Within r²SCAN+D3(BJ)-ATM+SOC, C₁₄H₂₄Sn₂ (C2/m, No. 12) (remark: doubtful) is found to have a mean electron effective mass of 2.36 electron masses.

Within rVV10, C₁₈H₁₀Cl₂N₂O₄ (P2₁/c, No. 14) (under 2 GPa) is found to have a lowest optical phonon at the zone centre (negative if imaginary) of 46.53 cm⁻¹.

Ti₂Cu₃Ni (Cmmm, No. 65) was studied in optB88-vdW (remark: doubtful: it includes the strain energy of another functional's geometry), where its formation energy equals -0.03 eV per atom.

CaCoF₅ (C2/m, No. 12) was studied in r²SCAN, where its lattice constant a equals 7.558 Å, its lattice constant b equals 8.123 Å, its lattice constant c equals 7.559 Å, its density equals 3.167 g/cm³, its mean distance to the nearest neighbour equals 1.935 Å and its β of the conventional cell equals 118.8 °.